Computed values

r2SCAN + SOC predicts that α-BaCu2S2 has a Sa (undoped, 600 K) of -328 μV K⁻¹, a Seebeck tensor component Sbb at 600 K without doping of -328 μV K⁻¹ and an undoped c-axis Seebeck coefficient at 600 K of 606 μV K⁻¹.
HSE06 + SOC gives monoclinic BaMg3Sn2 in C2/m an intrinsic thermopower along the third most conductive direction at 300 K of 8 μV K⁻¹ and an intrinsic thermopower along the third most conductive direction at 600 K of 3 μV K⁻¹.
HSE06 + SOC gives rhombohedral BiSb3Te6 in R3m a thermopower S (undoped, T = 900 K) of 52 μV K⁻¹.
HSE06 + SOC predicts that monoclinic BeAs2 in P2_1/c has an undoped thermopower at 600 K with ∇T along the direction of best electrical conduction of 20 μV K⁻¹, a Seebeck coefficient α without doping (second most conductive axis, T = 600 K) of 442 μV K⁻¹ and an intrinsic thermopower along the third most conductive direction at 600 K of -458 μV K⁻¹.
r2SCAN + SOC gives orthorhombic Ba3AlSb3 in Cmce (remark: The undoped crystal's own electrons and holes change the coefficient by 10 μV/K or more up to 10¹⁸ per cm³ at 600 K and up to 10¹⁹ at 900 K, and the second set's often at heavier doping and lower temperature too. Those values hang on the gap, and on giving electrons and holes the same relaxation time. r2SCAN usually makes a gap too narrow. HSE06 gives these bands a gap of 0.80 eV) a Seebeck tensor component Sbb at 300 K without doping of 43 μV K⁻¹ and a Seebeck tensor component Sbb at 900 K without doping of 29 μV K⁻¹.
r2SCAN + SOC gives tetragonal Sr2PtTiO6 in I4/m (remark: The undoped crystal's own electrons and holes change the coefficient by 10 μV/K or more up to 10¹⁸ per cm³ at 900 K, and the second set's often at heavier doping and lower temperature too. Those values hang on the gap, and on giving electrons and holes the same relaxation time. r2SCAN usually makes a gap too narrow. HSE06 gives these bands a gap of 2.48 eV) an undoped c-axis Seebeck coefficient at 600 K of -63 μV K⁻¹.
r2SCAN + SOC gives tetragonal ZrOTe in P4/nmm (remark: The undoped crystal's own electrons and holes change the coefficient by 10 μV/K or more up to 10¹⁸ per cm³ at 600 K and up to 10¹⁹ at 900 K, and the second set's often at heavier doping and lower temperature too. Those values hang on the gap, and on giving electrons and holes the same relaxation time. r2SCAN usually makes a gap too narrow. HSE06 gives these bands a gap of 1.04 eV) a thermopower S (undoped, T = 300 K) of 436 μV K⁻¹.
HSE06 + SOC gives tetragonal GeTe2 in I-42d an undoped c-axis Seebeck coefficient at 600 K of 9 μV K⁻¹.
r2SCAN + SOC predicts that monoclinic Cu2ZrSe3 in C2/m (remark: The undoped crystal's own electrons and holes change the coefficient by 10 μV/K or more up to 10¹⁸ per cm³ at 600 K and up to 10¹⁹ at 900 K, and the second set's often at heavier doping and lower temperature too. Those values, of which some even have their sign reversed, hang on the gap, and on giving electrons and holes the same relaxation time. r2SCAN usually makes a gap too narrow) has an intrinsic thermopower along the third most conductive direction at 600 K of 132 μV K⁻¹ and an intrinsic thermopower along the third most conductive direction at 900 K of 123 μV K⁻¹.
r2SCAN + SOC predicts that LaS2 in Pnma (remark: The undoped crystal's own electrons and holes change the coefficient by 10 μV/K or more up to 10¹⁸ per cm³ at 900 K, and the second set's often at heavier doping and lower temperature too. Those values hang on the gap, and on giving electrons and holes the same relaxation time. r2SCAN usually makes a gap too narrow. HSE06 gives these bands a gap of 1.30 eV) has a Sa (undoped, 600 K) of -4 μV K⁻¹ and a Sa (undoped, 900 K) of 0 μV K⁻¹.
HSE06 + SOC gives Cu2MgSnSe4 in I-42m a thermopower S (undoped, T = 600 K) of -508 μV K⁻¹ and a thermopower S (undoped, T = 900 K) of -320 μV K⁻¹.
r2SCAN + SOC predicts that tetragonal Be5Te3Se2 in I-4m2 has a thermopower S (undoped, T = 900 K) of -278 μV K⁻¹.
r2SCAN + SOC predicts that tetragonal MgP2 in P4_32_12 has a Sa (undoped, 900 K) of -552 μV K⁻¹.
r2SCAN + SOC predicts that orthorhombic MgOs3B4 in Cmcm (remark: The undoped crystal's own electrons and holes change the coefficient by 10 μV/K or more up to 10²¹ per cm³ at 300 K, up to 10²¹ at 600 K and up to 10²¹ at 900 K, and the second set's often at heavier doping and lower temperature too. Those values, of which some even have their sign reversed, hang on the overlap, and on giving electrons and holes the same relaxation time. r2SCAN can close a real gap. HSE06 gives these bands no gap) has a thermopower S (undoped, T = 900 K) of 1 μV K⁻¹.
HSE06 + SOC gives B6C in R-3m a Sa (undoped, 300 K) of -133 μV K⁻¹, a Sa (undoped, 600 K) of -75 μV K⁻¹, a Sa (undoped, 900 K) of -62 μV K⁻¹, an undoped c-axis Seebeck coefficient at 300 K of 387 μV K⁻¹, an undoped c-axis Seebeck coefficient at 600 K of 292 μV K⁻¹ and an undoped c-axis Seebeck coefficient at 900 K of 234 μV K⁻¹.
HSE06 + SOC gives CaBi2Se4 in R-3m an undoped c-axis Seebeck coefficient at 900 K of -86 μV K⁻¹.